First-principles data

crystal & space group & system & theory & remark & result & lab value \\
\hline
Mo$_3$S$_5$Se$_3$Ta & Pm & +0.75% axial strain in the [001] direction & PBE+D3(BJ) & - & density of states N(E) averaged over approximately E$_F$ ± 0.4 eV 0.234 states/eV per atom; energy difference ΔE with respect to the unstrained lattice 0.088 meV per atom; longitudinal stress in uniaxial tension (+) or compression (−) 0.468 GPa & - \\
AuInTe$_2$ & P$\bar{6}$m2 & at a pressure of 0.5 GPa & GGA-PBEsol & - & density of states N(E) averaged over approximately E$_F$ ± 0.4 eV 0.481 states/eV per atom & - \\
NiO & I-4m2 & - & GGA-PBE & not the ground state & density of states N(E) averaged over approximately E$_F$ ± 0.4 eV 0.988 states/eV per atom; maximum spin magnetic moment on a single atom 1.149 Bohr magnetons & NiO (Fm-3m): ordered moment 1.9 μB (for Ni) \\
Al$_8$O$_8$Se$_3$Te & C2/m & at a pressure of 2.5 GPa & GGA-PBEsol & doubtful & density of states N(E) averaged over approximately E$_F$ ± 0.4 eV 0.051 states/eV per atom & - \\
VNbO4 & P21 & +2% uniaxial strain along [100] & GGA-PBEsol & - & density of states N(E) averaged over approximately E$_F$ ± 0.4 eV 0.441 states/eV per atom; spin polarization around the Fermi energy 72.04 %; maximum spin magnetic moment on a single atom 1.624 Bohr magnetons; energy difference ΔE with respect to the unstrained lattice 2.253 meV per atom; longitudinal stress in uniaxial tension (+) or compression (−) 3.581 GPa & - \\
La$_7$Ni$_3$ & P6$_3$mc & strained +3% in shear between [11$\bar{2}$0] and [0001] & GGA-PBEsol & - & density of states N(E) averaged over approximately E$_F$ ± 0.4 eV 1.091 states/eV per atom; energy difference ΔE with respect to the unstrained lattice 1.080 meV per atom; τ 0.419 GPa & - \\
O$_4$PTi & Cmcm & biaxial ε$_∥$ = +0.5%, (010) plane & r²SCAN & doubtful & density of states N(E) averaged over approximately E$_F$ ± 0.4 eV 0.211 states/eV per atom & - \\
InAuO & P4222 & - & SCAN & - & density of states N(E) averaged over approximately E$_F$ ± 0.4 eV 0.212 states/eV per atom & - \\